compound  case  theory  remark  result
Mo(NH)Br2* → MoBr2* + NH* on the Mo/N-terminated β-Mo2N(001) surface  -  rev-vdW-DF2  the saddle has no imaginary mode on a rigid slab  Mo-N distance in the transition state (breaking bond) 2.74 Å; net Bader charge on the adsorbate in the transition state -1.13 e; zero-point correction to the forward barrier -0.05 eV
the reaction Mo((CH3)3CN)2(N(CH3)2)2* → Mo((CH3)3CN)(N(CH3)2)2* + (CH3)3CN* on Mo(110) precovered with 4.6 NH per nm²  1.75 nm² cell  rev-vdW-DF2  -  Mo-N distance in the transition state (breaking bond) 3.59 Å; magnitude of the transition state's imaginary frequency (rigid slab) 105 cm-1; net Bader charge on the adsorbate in the transition state -1.72 e; zero-point correction to the forward barrier -0.01 eV